{"formula": "LiMg2Nb3B12 (lithium magnesium niobium boride)", "sg": "P6/mmm", "case": "(0001) surface", "xc": "DFT-r2SCAN", "work function [eV]": 3.20}
{"formula": "α-V2C(110) slab", "xc": "DFT-r2SCAN", "work function [eV]": 3.11}
{"formula": "AcIn3", "sg": "Pm-3m", "case": "(110) surface", "xc": "DFT-PBEsol", "work function [eV]": 3.62}
{"formula": "Sc3Hf2TaB12 (scandium hafnium tantalum boride)", "sg": "P6/mmm", "case": "(30-34) surface", "xc": "DFT-r2SCAN", "work function [eV]": 3.86}
{"formula": "Cu2SCl(0001) slab", "sg": "P-3m1", "xc": "DFT-r2SCAN", "work function [eV]": 6.01}
{"formula": "Li2Ag", "sg": "P6/mmm", "case": "(20-21) surface", "xc": "DFT-PBEsol", "work function [eV]": 3.09}
{"formula": "Sc2FeC2 (scandium iron carbide)", "sg": "I4/mmm", "case": "(110) surface", "xc": "DFT-r2SCAN", "work function [eV]": 4.00}
{"formula": "Na5Sb", "sg": "Pmmn", "case": "(010) surface", "xc": "DFT-r2SCAN", "work function [eV]": 2.37}
{"formula": "MgNbB4 (magnesium niobium boride)", "sg": "Immm", "case": "(112) surface", "xc": "DFT-r2SCAN", "work function [eV]": 4.05}
{"formula": "CoNiSi4 (cobalt nickel silicide)", "sg": "P4/mmm", "case": "(112) surface, spin-restricted", "xc": "DFT-PBEsol", "work function [eV]": 5.02}
{"formula": "intermetallic InSnBi(11-20) slab", "sg": "P63/mmc", "xc": "r²SCAN+rVV10", "work function [eV]": 4.00}
{"formula": "CaMnB4", "sg": "Cmmm", "case": "(131) surface", "xc": "DFT-r2SCAN", "work function [eV]": 3.67}
{"formula": "RbBiO3 (rubidium bismuth oxide)", "sg": "Pm-3m", "case": "(210) surface", "xc": "DFT-r2SCAN", "work function [eV]": 5.64}
{"formula": "BaTaO3", "sg": "Pm-3m", "case": "(210) surface", "xc": "r²SCAN+rVV10", "work function [eV]": 2.23}
{"formula": "YPtSe (yttrium platinum selenide)", "sg": "P4/nmm", "case": "(001) surface", "xc": "r²SCAN+rVV10", "work function [eV]": 5.54}
{"formula": "rutile IrO2(210) slab", "xc": "DFT-r2SCAN", "work function [eV]": 5.73}